We ran r2SCAN+U on FeCrF6 (R-3, no. 148) (evaluated at temperature T = 600 K) and found that its lattice thermal conductivity (a) is 4.2 W/(m K), its lattice thermal conductivity (b) is 4.2 W/(m K) and its lattice thermal conductivity (c) is 6.2 W/(m K).
We ran HSE06 + SOC on conduction electrons in Al2BiAs (I-42d, no. 122) and found that its Seebeck coefficient at 600 K (doping 1e+18 per cm³) is -458 μV/K, its Seebeck coefficient at 600 K (doping 1e+19 per cm³) is -295 μV/K, its Seebeck coefficient at 600 K (doping 1e+20 per cm³) is -168 μV/K and its Seebeck coefficient at 600 K (doping 1e+21 per cm³) is -78 μV/K.
We ran HSE06 + SOC on hole transport in AgV3O8 (P21/m, no. 11) (remark: The holes are so heavy that they may hop rather than move in bands, which the calculation assumes) and found that its Seebeck coefficient at 900 K (doping 1e+18 per cm³) is 828 μV/K, its Seebeck coefficient at 900 K (doping 1e+19 per cm³) is 629 μV/K, its Seebeck coefficient at 900 K (doping 1e+20 per cm³) is 430 μV/K and its Seebeck coefficient at 900 K (doping 1e+21 per cm³) is 230 μV/K.
When hole transport in KAl(CO3)(OH)2 (Cmcm, no. 63) is calculated with r2SCAN + SOC, the Seebeck coefficient at 300 K (doping 1e+18 per cm³) is 683 μV/K, the Seebeck coefficient at 300 K (doping 1e+19 per cm³) is 485 μV/K, the Seebeck coefficient at 300 K (doping 1e+20 per cm³) is 290 μV/K and the Seebeck coefficient at 300 K (doping 1e+21 per cm³) is 119 μV/K.
When Ba2Cu2FeO6 (R-3m, no. 166) is calculated with r2SCAN+U (remark: has imaginary modes; may be too low, without LO-TO splitting), the highest phonon frequency is 665 cm-1.
When AuSeO3 (P-1, no. 2) (evaluated at temperature T = 300 K) is calculated with r2SCAN+rVV10, the frequency below which heat is carried (50%) is 43 cm-1 and the frequency below which heat is carried (90%) is 175 cm-1.
When conduction electrons in Te2SeO7 (Pmn21, no. 31) is calculated with r2SCAN + SOC, the Seebeck coefficient at 300 K (doping 1e+18 per cm³) is -654 μV/K, the Seebeck coefficient at 300 K (doping 1e+19 per cm³) is -457 μV/K, the Seebeck coefficient at 300 K (doping 1e+20 per cm³) is -265 μV/K and the Seebeck coefficient at 300 K (doping 1e+21 per cm³) is -102 μV/K.
We ran r2SCAN + SOC on hole transport in CaAl2SiO6 (Cc, no. 9) (remark: The holes are so heavy that they may hop rather than move in bands, which the calculation assumes) and found that its highest power factor over relaxation time (300 K) is 8.5 ×10¹⁰ W/(m K² s), its highest power factor over relaxation time (600 K) is 10 ×10¹⁰ W/(m K² s) and its highest power factor over relaxation time (900 K) is 10 ×10¹⁰ W/(m K² s).
When Li4Al3Ge3O12Cl (P-43n) is calculated with r²SCAN (remark: signs depend on the cell's orientation), the piezoelectric strain coefficient (d14) is 5.1 pC/N.
We ran r²SCAN on Zn2VN3 (Cmc21, no. 36) (evaluated at temperature T = 600 K) and found that its cubic forces at classical thermal displacements percent of harmonic is 23, its four phonon percent of heat carrying phonons scattering is 13 and its tunnelling percent of conductivity is 3.
When CaSc2O4 (Pnma, no. 62) is calculated with r²SCAN, the mean linear thermal expansion (1000 K) is 12.0 ppm/K and the mean linear thermal expansion (1300 K) is 12.1 ppm/K.
We ran r2SCAN+U and HSE06 on MgW4O12 (P1) (remark: signs depend on the cell's orientation) and found that its piezoelectric stress coefficient (e11) is -0.30 C/m², its piezoelectric stress coefficient (e12) is 0.18 C/m², its piezoelectric stress coefficient (e13) is 0.42 C/m², its piezoelectric stress coefficient (e14) is 0.32 C/m², its piezoelectric stress coefficient (e15) is -0.13 C/m² and its piezoelectric stress coefficient (e16) is -2.48 C/m².
We ran r2SCAN and r2SCAN+rVV10 on Na(H3PO4)(HSO4) (P21, no. 4) and found that its static permittivity is 5.
We ran HSE06 + SOC on Bi2SnSe4 (R-3m, no. 166) and found that its undoped carriers of each sign (300 K) is 8.4e+16 per cm³, its undoped carriers of each sign (600 K) is 3.1e+18 per cm³ and its undoped carriers of each sign (900 K) is 1.6e+19 per cm³.
When Ag2HgSnTe2S2 (Fmm2, no. 42) is calculated with r2SCAN + SOC (remark: The undoped crystal's own electrons and holes change the coefficient by 10 μV/K or more up to 10¹⁹ per cm³ at 300 K, up to 10²⁰ at 600 K and up to 10²⁰ at 900 K, and the second set's often at heavier doping and lower temperature too. Those values, of which some even have their sign reversed, hang on the overlap, and on giving electrons and holes the same relaxation time. r2SCAN can close a real gap. HSE06 gives these bands a gap of 0.29 eV), the undoped Seebeck coefficient (a, 300 K) is 81 μV/K, the undoped Seebeck coefficient (a, 600 K) is 98 μV/K, the undoped Seebeck coefficient (a, 900 K) is 90 μV/K, the undoped Seebeck coefficient (b, 300 K) is -81 μV/K, the undoped Seebeck coefficient (b, 600 K) is -121 μV/K and the undoped Seebeck coefficient (b, 900 K) is -144 μV/K.
We ran HSE on conduction electrons in NaNdSe2 (R-3m, no. 166) and found that its highest power factor over relaxation time (300 K) is 11 ×10¹⁰ W/(m K² s), its highest power factor over relaxation time (600 K) is 31 ×10¹⁰ W/(m K² s) and its highest power factor over relaxation time (900 K) is 56 ×10¹⁰ W/(m K² s).
When Bi2MgSe4 (R-3m, no. 166) (evaluated at temperature T = 300 K) is calculated with r2SCAN+rVV10, the lattice thermal conductivity is 2.0 W/(m K), the isotopically pure lattice thermal conductivity is 2.0 W/(m K), the lattice thermal conductivity in 100 nm grains is 1.4 W/(m K), the lattice thermal diffusivity is 1.3 mm²/s, the isochoric heat capacity is 1.50 MJ/(m³ K) and the heat capacity weighted anharmonic linewidth percent of frequency is 3.6.
We ran r2SCAN+rVV10 on GaOCl (Pmmn, no. 59) (evaluated at temperature T = 300 K) and found that its frequency below which heat is carried (50%) is 59 cm-1 and its frequency below which heat is carried (90%) is 232 cm-1.
We ran r²SCAN on VPt3 (Pm-3m, no. 221) (remark: without LO-TO splitting) and found that its top optical phonon is 187 cm⁻¹.
When β-CsCoO2 is calculated with r2SCAN+U and HSE06 (remark: has imaginary modes), the highest polar longitudinal frequency is 818 cm-1.
When the W 4f core level of WRu3 (P-6m2) (reference: tungsten, in space group 229) is calculated with r²SCAN, the binding energy from the Fermi level is 30.70 eV, the binding energy shift is -0.70 eV, the initial state part of the shift is -0.56 eV and the screening part of the shift is -0.14 eV.
When Ti4N5 (I4/m, no. 87) is calculated with r²SCAN, the superconducting temperature at other mu star (0.10) is 16 K and the superconducting temperature at other mu star (0.16) is 11 K.
We ran r2SCAN + SOC on Ca2Pd3O8 (R-3m, no. 166) (remark: The undoped crystal's own electrons and holes change the coefficient by 10 μV/K or more up to 10¹⁹ per cm³ at 900 K, and the second set's often at heavier doping and lower temperature too. Those values, of which some even have their sign reversed, hang on the gap, and on giving electrons and holes the same relaxation time. r2SCAN usually makes a gap too narrow. HSE06 gives these bands a gap of 2.78 eV; The holes are so heavy that they may hop rather than move in bands, which the calculation assumes) and found that its undoped conductivity over relaxation time (600 K) is 0.00014 ×10¹⁸ per Ω m s and its undoped conductivity over relaxation time (900 K) is 0.011 ×10¹⁸ per Ω m s.
We ran r²SCAN on monoclinic InNbO4 and found that its highest phonon frequency is 828 cm-1, its highest longitudinal phonon frequency at gamma is 823 cm-1, its mean phonon frequency is 366 cm-1, its Debye temperature of the mean phonon frequency is 701 K, its widest phonon gap is 0 cm-1 and its zero point energy is 68.0 meV/atom.
We ran r2SCAN+U on SrCo(SeO4)2 (R-3) (at 300 K) and found that its cubic forces at classical thermal displacements percent of harmonic is 15, its four phonon percent of heat carrying phonons scattering is 19 and its tunnelling percent of conductivity is 26.
When LuSF (R-3m, no. 166) (evaluated at temperature T = 600 K) is calculated with r²SCAN, the frequency below which heat is carried (50%) is 53 cm-1 and the frequency below which heat is carried (90%) is 122 cm-1.
We ran r²SCAN on cubic Na2S and found that its vibrational free energy (50 K) is 32 meV/atom, its vibrational free energy (100 K) is 30 meV/atom, its vibrational free energy (200 K) is 13 meV/atom, its vibrational free energy (298 K) is -14 meV/atom, its vibrational free energy (600 K) is -141 meV/atom and its vibrational free energy (1000 K) is -369 meV/atom.
When monoclinic Cu2SiS3 is calculated with r²SCAN, the static permittivity is 10.
When conduction electrons in CaAg2PdF6 (C2/m, no. 12) is calculated with HSE06 + SOC (remark: The electrons are so heavy that they may hop rather than move in bands, which the calculation assumes), the Seebeck coefficient at 900 K (doping 1e+18 per cm³) is -832 μV/K, the Seebeck coefficient at 900 K (doping 1e+19 per cm³) is -634 μV/K, the Seebeck coefficient at 900 K (doping 1e+20 per cm³) is -435 μV/K and the Seebeck coefficient at 900 K (doping 1e+21 per cm³) is -232 μV/K.
We ran r2SCAN+rVV10 and r2SCAN on MgCdTe2 (I-42d, no. 122) and found that its strongest Raman line is 55 cm-1, its strongest Raman line percent of area is 54, its strongest Raman line efficiency is 390 ×10⁻⁹ per cm per sr, its total Raman efficiency is 730 ×10⁻⁹ per cm per sr and its mean electronic permittivity is 6.01.
When hole transport in Cd2SeS (P-4m2, no. 115) is calculated with r2SCAN + SOC, the Seebeck coefficient at 900 K (doping 1e+18 per cm³) is 712 μV/K, the Seebeck coefficient at 900 K (doping 1e+19 per cm³) is 517 μV/K, the Seebeck coefficient at 900 K (doping 1e+20 per cm³) is 324 μV/K and the Seebeck coefficient at 900 K (doping 1e+21 per cm³) is 159 μV/K.
When hole transport in CuCl (Pa-3, no. 205) is calculated with r2SCAN + SOC (remark: The undoped crystal's own electrons and holes change the coefficient by 10 μV/K or more up to 10¹⁸ per cm³ at 600 K and up to 10¹⁹ at 900 K, and the second set's often at heavier doping and lower temperature too. Those values, of which some even have their sign reversed, hang on the gap, and on giving electrons and holes the same relaxation time. r2SCAN usually makes a gap too narrow. HSE06 gives these bands a gap of 2.13 eV), the Seebeck coefficient at 300 K (doping 1e+18 per cm³) is 676 μV/K, the Seebeck coefficient at 300 K (doping 1e+19 per cm³) is 479 μV/K, the Seebeck coefficient at 300 K (doping 1e+20 per cm³) is 294 μV/K and the Seebeck coefficient at 300 K (doping 1e+21 per cm³) is 152 μV/K.